DFT results

cubic Y2O3 (space group Ia-3), Sb on Y's site, charge -3, spin 1/2, on the Y site with 6 O at a mean 2.28 Å, about C2 symmetry, nucleus: O with 3 Y at 2.20 to 2.23 Å, 3.26 Å from the atom with the most spin, mean of 2 alike by hybrid DFT (HSE06) (remark: this charge is never the stable one) → oxygen-17 hyperfine interaction tensor eigenvalue closest to zero -9.28 MHz, ¹⁷O A-tensor eigenvalue of intermediate magnitude -9.43 MHz, largest-magnitude principal value of the ¹⁷O hyperfine tensor -19.1 MHz, core-polarization contribution to the ¹⁷O isotropic hyperfine coupling constant 2.52 MHz
β-gallium sesquioxide (space group C2/m, monoclinic), Fe–Sn complex (Fe_Ga–Sn_Ga), charge +1, spin 5/2, on the Ga site with 6 O at a mean 2.00 Å and the Ga site with 6 O at a mean 2.00 Å, about C1 symmetry, nucleus: O with 2 Ga at 1.84 to 1.94 Å and 1 Fe at 1.96 Å, 1.96 Å from the atom with the most spin by hybrid DFT (HSE06) → oxygen-17 hyperfine interaction tensor eigenvalue closest to zero -9.19 MHz, ¹⁷O A-tensor eigenvalue of intermediate magnitude -11.9 MHz, largest-magnitude principal value of the ¹⁷O hyperfine tensor -18.1 MHz, core-polarization contribution to the ¹⁷O isotropic hyperfine coupling constant 3.60 MHz
HfSiO4 (space group I41/amd), Ni on Hf's site, charge 0, spin 1, about C1 symmetry, nucleus: O with 1 Si at 1.61 Å, 1 Ni at 2.05 Å and 1 Hf at 2.21 Å, 2.05 Å from the atom with the most spin by hybrid DFT (HSE06) → oxygen-17 hyperfine interaction tensor eigenvalue closest to zero -20.7 MHz, ¹⁷O A-tensor eigenvalue of intermediate magnitude -20.7 MHz, largest-magnitude principal value of the ¹⁷O hyperfine tensor -31.4 MHz, core-polarization contribution to the ¹⁷O isotropic hyperfine coupling constant 1.83 MHz
MgO (space group Fm-3m), Ga on Mg's site next to N on O's site, charge +1, spin 1/2, about C2v symmetry, nucleus: O with 6 Mg at 2.08 to 2.11 Å, 3.04 Å from the atom with the most spin, mean of 4 alike by hybrid DFT (HSE06) → oxygen-17 hyperfine interaction tensor eigenvalue closest to zero 0.98 MHz, ¹⁷O A-tensor eigenvalue of intermediate magnitude 1.01 MHz, largest-magnitude principal value of the ¹⁷O hyperfine tensor -3.22 MHz, core-polarization contribution to the ¹⁷O isotropic hyperfine coupling constant 0.91 MHz
monoclinic hafnium(IV) oxide (space group P2_1/c, monoclinic), substitutional Os on the Hf site (Os_Hf), charge +2, spin 1, about C1 symmetry, nucleus: O with 1 Os at 2.01 Å and 3 Hf at 2.19 to 2.32 Å, 2.01 Å from the atom with the most spin by hybrid DFT (HSE06) → oxygen-17 hyperfine interaction tensor eigenvalue closest to zero -2.96 MHz, ¹⁷O A-tensor eigenvalue of intermediate magnitude 4.46 MHz, largest-magnitude principal value of the ¹⁷O hyperfine tensor -11.7 MHz, core-polarization contribution to the ¹⁷O isotropic hyperfine coupling constant 3.44 MHz
ordered Hf0.5Zr0.5O2 (space group Pc, monoclinic), substitutional W on the Hf site (W_Hf), polar orthorhombic phase, Hf and Zr in alternate (001) planes, charge -2, spin 1, about C1 symmetry, nucleus: O with 2 Zr at 1.99 to 2.10 Å and 1 W at 2.07 Å, 2.07 Å from the atom with the most spin by hybrid DFT (HSE06) (remark: this charge is never the stable one) → oxygen-17 hyperfine interaction tensor eigenvalue closest to zero -2.47 MHz, ¹⁷O A-tensor eigenvalue of intermediate magnitude 4.25 MHz, largest-magnitude principal value of the ¹⁷O hyperfine tensor -7.33 MHz, core-polarization contribution to the ¹⁷O isotropic hyperfine coupling constant 2.34 MHz
ZrSiO4 (space group I41/amd), F on O's site next to N on O's site, charge -1, spin 1/2, about Cs symmetry, nucleus: O with 1 Si at 1.62 Å and 2 Zr at 2.14 to 2.27 Å, 2.27 Å from the atom with the most spin by hybrid DFT (HSE06) (remark: this charge is never the stable one) → oxygen-17 hyperfine interaction tensor eigenvalue closest to zero 0.00 MHz, ¹⁷O A-tensor eigenvalue of intermediate magnitude 2.15 MHz, largest-magnitude principal value of the ¹⁷O hyperfine tensor 2.31 MHz, core-polarization contribution to the ¹⁷O isotropic hyperfine coupling constant 0.01 MHz
alpha-aluminum(III) oxide (space group R-3c, rhombohedral), C–Ca complex (C_Al–Ca_Al), charge +1, spin 1/2, about C1 symmetry, nucleus: O with 2 Al at 1.80 to 1.83 Å and 1 Ca at 2.08 Å, with the most spin by hybrid DFT (HSE06) (remark: a lower, rearranged state exists) → oxygen-17 hyperfine interaction tensor eigenvalue closest to zero 27.3 MHz, ¹⁷O A-tensor eigenvalue of intermediate magnitude 27.9 MHz, largest-magnitude principal value of the ¹⁷O hyperfine tensor -290 MHz, core-polarization contribution to the ¹⁷O isotropic hyperfine coupling constant 87.8 MHz
wurtzite aluminium nitride (space group P6_3mc, hexagonal), Mg–O complex (Mg_Al–O_N), charge +1, spin 1/2, about Cs symmetry, nucleus: O with 3 Al at 1.89 to 1.93 Å and 1 Mg at 2.02 Å, part of the defect, 3.36 Å from the atom with the most spin by hybrid DFT (HSE06) → oxygen-17 hyperfine interaction tensor eigenvalue closest to zero -0.07 MHz, ¹⁷O A-tensor eigenvalue of intermediate magnitude 1.69 MHz, largest-magnitude principal value of the ¹⁷O hyperfine tensor 1.71 MHz, core-polarization contribution to the ¹⁷O isotropic hyperfine coupling constant 0.30 MHz
cassiterite (tin(IV) oxide), substitutional Ca on the Sn site (Ca_Sn), charge +1, spin 3/2, about Cs symmetry, nucleus: O with 3 Sn at 2.04 to 2.12 Å, 2.8 Å from the atom with the most spin, mean of 2 alike by hybrid DFT (HSE06) (remark: the ground state is unsure) → oxygen-17 hyperfine interaction tensor eigenvalue closest to zero 1.66 MHz, ¹⁷O A-tensor eigenvalue of intermediate magnitude -2.78 MHz, largest-magnitude principal value of the ¹⁷O hyperfine tensor -3.70 MHz, core-polarization contribution to the ¹⁷O isotropic hyperfine coupling constant 2.54 MHz
m-zirconium(IV) oxide, substitutional Tc on the Zr site (Tc_Zr), charge -3, spin 1, about C1 symmetry, nucleus: O with 2 Zr at 2.02 to 2.04 Å and 1 Tc at 2.03 Å, 2.03 Å from the atom with the most spin by hybrid DFT (HSE06) (remark: this charge is never the stable one; the ground state is unsure) → oxygen-17 hyperfine interaction tensor eigenvalue closest to zero 2.02 MHz, ¹⁷O A-tensor eigenvalue of intermediate magnitude 4.21 MHz, largest-magnitude principal value of the ¹⁷O hyperfine tensor -8.24 MHz, core-polarization contribution to the ¹⁷O isotropic hyperfine coupling constant 2.15 MHz
hexagonal germanium(IV) oxide, Y–Y complex (Y_Ge–Y_Ge), charge -1, spin 1/2, about C1 symmetry, nucleus: O with 2 Ge at 1.74 to 1.75 Å, 2.65 Å from the atom with the most spin by hybrid DFT (HSE06) (remark: this charge is never the stable one) → oxygen-17 hyperfine interaction tensor eigenvalue closest to zero 4.30 MHz, ¹⁷O A-tensor eigenvalue of intermediate magnitude 4.51 MHz, largest-magnitude principal value of the ¹⁷O hyperfine tensor -14.1 MHz, core-polarization contribution to the ¹⁷O isotropic hyperfine coupling constant 4.83 MHz
low quartz (silicon(IV) oxide), C–K complex (C_O–K_i), charge +1, spin 1, about C1 symmetry, nucleus: O with 2 Si at 1.61 to 1.62 Å, 2.77 Å from the atom with the most spin by hybrid DFT (HSE06) → oxygen-17 hyperfine interaction tensor eigenvalue closest to zero -0.13 MHz, ¹⁷O A-tensor eigenvalue of intermediate magnitude 1.01 MHz, largest-magnitude principal value of the ¹⁷O hyperfine tensor -7.14 MHz, core-polarization contribution to the ¹⁷O isotropic hyperfine coupling constant 2.28 MHz